DFT results

- a single F adatom on Ir(111): r²SCAN+rVV10 shortest distance to an Ir atom at the most stable adsorption site 1.95 Å, adatom height at the lowest-energy site, relative to the outermost atom of the clean surface 2.00 Å, Bader charge q in the most favorable site -0.60 e, abs(μ_spin) on the adatom (Hirshfeld, lowest site) 0.00 Bohr magnetons